Simulation summary

crystal; system; theory; remark; peak position of the electron-impact ionization cross section [eV]
gaseous N2H4; name: hydrazine; binary-encounter-Bethe (BEB) theory on G0W0 levels//ωB97X-D3(BJ); not checked against measurements; 80
gaseous InMeI; name: iodo(methyl)indium; binary-encounter-Bethe (BEB) theory on G0W0 levels//ωB97X-D3(BJ); not checked against measurements; 60
gaseous BF; name: boron monofluoride; binary-encounter-Bethe (BEB) theory on G0W0 levels//ωB97X-D3(BJ); not checked against measurements; 88
gaseous PbMe2; name: dimethyllead; binary-encounter-Bethe (BEB) theory on G0W0 levels//ωB97X-D3(BJ); "not checked against measurements; too low, as an outer core shell is left out"; 60
gaseous AsH2(SMe); name: (methanethiolato)arsine; binary-encounter-Bethe (BEB) theory on G0W0 levels//ωB97X-D3(BJ); not checked against measurements; 61
gaseous AlMe2(NEtMe); name: (ethylmethylamido)dimethylaluminium; binary-encounter-Bethe (BEB) theory on G0W0 levels//ωB97X-D3(BJ); not checked against measurements; 70
gaseous S(OH)(OiPr); name: hydroxo(isopropoxo)sulfur; binary-encounter-Bethe (BEB) theory on G0W0 levels//ωB97X-D3(BJ); not checked against measurements; 78
gaseous Sn(allyl)Me3; name: (allyl)trimethyltin; binary-encounter-Bethe (BEB) theory on G0W0 levels//ωB97X-D3(BJ); not checked against measurements; 68
gaseous PMe2(SiMe3); name: dimethyl(trimethylsilyl)phosphine; binary-encounter-Bethe (BEB) theory on G0W0 levels//ωB97X-D3(BJ); not checked against measurements; 66
gaseous SnF2Br2; name: dibromodifluorotin; binary-encounter-Bethe (BEB) theory on G0W0 levels//ωB97X-D3(BJ); not checked against measurements; 76
gaseous Se(NH2)2; name: diamidoselenium; binary-encounter-Bethe (BEB) theory on G0W0 levels//ωB97X-D3(BJ); not checked against measurements; 68
gaseous CdF; name: cadmium monofluoride; binary-encounter-Bethe (BEB) theory on G0W0 levels//ωB97X-D3(BJ); not checked against measurements; 98
gaseous Mg(NEtMe)2; name: bis(ethylmethylamido)magnesium; binary-encounter-Bethe (BEB) theory on Hartree-Fock orbitals with an ωB97M-V threshold; not checked against measurements; 73
gaseous GaMe3(NH3); name: amminetrimethylgallium; binary-encounter-Bethe (BEB) theory on G0W0 levels//ωB97X-D3(BJ); not checked against measurements; 72
gaseous AlF2Cl; name: chlorodifluoroaluminium; binary-encounter-Bethe (BEB) theory on G0W0 levels//ωB97X-D3(BJ); not checked against measurements; 88
gaseous SiCl2(C2H4); name: dichloro(ethylene)silicon; binary-encounter-Bethe (BEB) theory on G0W0 levels//ωB97X-D3(BJ); not checked against measurements; 68
gaseous BMe2(dmp); name: (3-dimethylaminopropyl)dimethylborane; binary-encounter-Bethe (BEB) theory on G0W0 levels//ωB97X-D3(BJ); not checked against measurements; 72
gaseous InMe2(GeH3); name: (germyl)dimethylindium; binary-encounter-Bethe (BEB) theory on G0W0 levels//ωB97X-D3(BJ); not checked against measurements; 66
gaseous As(NH2)3; name: triaminoarsine; binary-encounter-Bethe (BEB) theory on G0W0 levels//ωB97X-D3(BJ); not checked against measurements; 72
gaseous ZnHMe; name: hydrido(methyl)zinc; binary-encounter-Bethe (BEB) theory on G0W0 levels//ωB97X-D3(BJ); not checked against measurements; 79
gaseous InMe2(CH2Ph); name: (benzyl)dimethylindium; binary-encounter-Bethe (BEB) theory on G0W0 levels//ωB97X-D3(BJ); not checked against measurements; 71
gaseous Sn(SH); name: (sulfanyl)tin; binary-encounter-Bethe (BEB) theory on G0W0 levels//ωB97X-D3(BJ); not checked against measurements; 50
gaseous Sb(NH2); name: amidoantimony; binary-encounter-Bethe (BEB) theory on G0W0 levels//ωB97X-D3(BJ); "not checked against measurements; a ground state's spin is unsure"; 57
gaseous CHF2CHF; name: 1,2,2-trifluoroethyl radical; binary-encounter-Bethe (BEB) theory on G0W0 levels//ωB97X-D3(BJ); not checked against measurements; 106
gaseous InEt2; name: diethylindium; binary-encounter-Bethe (BEB) theory on G0W0 levels//ωB97X-D3(BJ); not checked against measurements; 70
gaseous HCOF; name: formyl fluoride; binary-encounter-Bethe (BEB) theory on G0W0 levels//ωB97X-D3(BJ); not checked against measurements; 105
gaseous SnHCl2; name: dichlorohydridotin; binary-encounter-Bethe (BEB) theory on G0W0 levels//ωB97X-D3(BJ); not checked against measurements; 62
gaseous CH2OH; name: hydroxymethyl radical; binary-encounter-Bethe (BEB) theory on G0W0 levels//ωB97X-D3(BJ); not checked against measurements; 83
gaseous Si(iPr)4; name: tetraisopropylsilane; binary-encounter-Bethe (BEB) theory on G0W0 levels//ωB97X-D3(BJ); not checked against measurements; 70
gaseous BMe3(PH3); name: trimethyl(phosphine)boron; binary-encounter-Bethe (BEB) theory on G0W0 levels//ωB97X-D3(BJ); not checked against measurements; 66